## Mg₁₁Mn₂O₁₃ in Immm, #71
Boltzmann equation in r2SCAN+U results
remark: without scattering by spins
average lattice thermal conductivity at room temperature from the Boltzmann transport equation with r2SCAN+U: 18.66 W/(m·K)

## La2MgMnO6 in P21/c, temperature: 300, grain: 50
Boltzmann equation in r2SCAN+U results
remark: without scattering by spins
average lattice thermal conductivity at room temperature from the Boltzmann transport equation with r2SCAN+U: 3.81 W/(m·K)
κ_lat along the lowest-conductivity axis (T = 300 K, BTE, r²SCAN+U): 2.92 W/(m·K)
ratio of maximum to minimum directional lattice thermal conductivity at room temperature from the Boltzmann transport equation with r2SCAN+U: 1.49
r2SCAN+U direction-averaged lattice thermal conductivity κL for 50 nm grains at room temperature: 2.6 W/(m·K)

## CaLaMnNbO₆ in P2₁, #4, temperature: 300
Boltzmann equation in r2SCAN+U results
remark: without scattering by spins
average lattice thermal conductivity at room temperature from the Boltzmann transport equation with r2SCAN+U: 2.48 W/(m·K)
lattice thermal conductivity κl along the lowest-conductivity direction, calculated with r²SCAN+U at room temperature: 2.36 W/(m·K)
ratio of maximum to minimum directional lattice thermal conductivity at room temperature from the Boltzmann transport equation with r2SCAN+U: 1.13